Computed values

AuAgS₂ in C2/m
functional: PBEsol+D3
theoretical band gap: 0.00 eV

PtRh₂Sc in P4/mmm
functional: PBEsol+DMFT
theoretical band gap: 0.00 eV

ordered Cd₀.₅Zn₀.₅S in R3m, -0.8% uniaxial strain along [0001]
functional: r2SCAN
theoretical band gap: 1.85 eV

MgHg4Se4Te in I-4m2, +1.2% biaxial strain in the (001) plane
functional: HISS+SOC
theoretical band gap: 0.41 eV

Cu₄Si in I4/m, +0.75% uniaxial strain along [001]
functional: HSE06
theoretical band gap: 0.00 eV

Ba3NP in P63/mmc
functional: HSE06
theoretical band gap: 1.55 eV

GeSe2 in I-42d
functional: MN15-L
theoretical band gap: 2.28 eV
experiment: GeSe2 (amorphous): optical gap = 2.2 eV (optical absorption)

KC in P-62m
functional: LDA
theoretical band gap: 3.25 eV